Task: estimate the r²SCAN result for AlGa2Mg2 (space group P4/mbm).
Answer: mean Bader basin volume (Mg) 7.0 Å³, mean Bader basin volume (Ga) 31.2 Å³ and mean Bader basin volume (Al) 18.0 Å³

Task: estimate the r2SCAN+rVV10 result for C7H12N2O2 (space group P-1).
Answer: mean Bader basin volume (C) 7.4 Å³, mean Bader basin volume (H) 5.7 Å³, mean Bader basin volume (O) 16.9 Å³ and mean Bader basin volume (N) 13.7 Å³